Calculated properties

Crystal	Space group	Case	Method	Remark	Lowest barrier to long-range interstitial H migration with the HSE06 hybrid functional [eV]
orthorhombic Ca$_{2}$GaAlO$_{5}$	Pnma	ion: H, by: interstitial, directions: 1	HSE06 (on a learned potential's structures, which DFT didn't relax again where its forces were small, with any size correction from that potential's own relaxations, and in HSE06's lattice)	-	0.32
monoclinic TmTaO$_{4}$	P2/c	-	a search for hops corrected in HSE06 (with a learned potential, which alone relaxed some or all structures)	-	0.38
orthorhombic Mg$_{2}$ZnO$_{3}$	Cmcm	ion: H, by: interstitial, directions: 1	HSE06 (on a learned potential's structures, which DFT didn't relax again where its forces were small, with any size correction from that potential's own relaxations, and in HSE06's lattice)	-	0.42
Nd$_{2}$Ti$_{2}$O$_{7}$ pyrochlore	-	ion: H, by: interstitial, directions: 1	HSE06 (on a learned potential's structures, which DFT didn't relax again where its forces were small, with any size correction from that potential's own relaxations, and in HSE06's lattice)	-	0.4
orthorhombic CaMg$_{15}$O$_{16}$	Pmmm	-	HSE06 (on a learned potential's structures, which DFT didn't relax again where its forces were small, with any size correction from that potential's own relaxations, and in HSE06's lattice)	-	0.28
Eu2Hf2O7	Fd-3m	ion: H, by: interstitial, directions: 1	HSE06 (on a learned potential's structures, which DFT didn't relax again where its forces were small, with any size correction from that potential's own relaxations, and in HSE06's lattice)	-	0.39
pyrochlore Gd$_{2}$Ti$_{2}$O$_{7}$	-	-	HSE06 (on a learned potential's structures, which DFT didn't relax again where its forces were small, with any size correction from that potential's own relaxations, and in HSE06's lattice)	-	0.5
tetragonal GeO$_{2}$	-	ion: H, by: interstitial, directions: 1	HSE06 (on a learned potential's structures, which DFT didn't relax again where its forces were small, with any size correction from that potential's own relaxations, and in HSE06's lattice)	-	0.72
orthorhombic GaVSiO$_{5}$	Pnma	ion: H, by: interstitial, directions: 1	a search for hops corrected in HSE06 (with a learned potential, which alone relaxed some or all structures)	-	0.18
tetragonal LaAsO$_{4}$	I4$_{1}$/amd	ion: H, by: interstitial, directions: 1	a search for hops corrected in HSE06 (with a learned potential, which alone relaxed some or all structures)	-	0.25
ramsdellite MnO2	Pnma	ion: H, by: interstitial, directions: 1	a search for hops corrected in HSE06 (with a learned potential, which alone relaxed some or all structures)	here with no correction for the supercell's size	0.58